PbBiVO$_5$ (P$\bar{1}$), $\mathrm{Vac_{Bi}}^{0}$ center, 32-atom cell | mTASK | net magnetic moment of the simulation cell (spin only): 1 Bohr magnetons | maximum atom-resolved spin moment: 0.247 Bohr magnetons